Simulation summary

1. PtNi3Al4 in Cmmm, (100) surface, 14.6 Å film: PET-OMat-S (machine-learned potential) E<sub>surf</sub> 2.02 J m⁻²
2. Cs3Cu2AuZr3N6 in C222: MACE-MPA-0 (machine-learned potential) Γ-point frequency of the computational cell's topmost phonon branch 549.6 cm⁻¹
3. In<sub>5</sub>Ga<sub>3</sub>Te<sub>2</sub>Se<sub>2</sub>S<sub>4</sub> in P3m1, No. 156: r2SCAN+D3(BJ)-ATM V/N 27.6 Å³ per atom
4. Cd5HgS3Te3 in P3m1: r²SCAN formation energy -0.54 eV/atom